Na2N3I (P4/mbm); PBEsol; volume: 18.6 Å³/atom
Zr-W compound Zr4W (P-1); PET-OMat-S (machine-learned potential); volume: 21.6 Å³/atom